Computed values

According to PBEsol + dilute-defect thermodynamics, ReAl6 (Cmcm) (off-stoichiometric, +0.2 at.% Re) (remark: the same calculation in r2SCAN missed its lab check on diffusion in compounds; a lower path may exist; may depend on the cell's size) has an effective activation energy at 300 °C of diffusion by the divacancy, formation plus migration (along b) of 6.79 eV.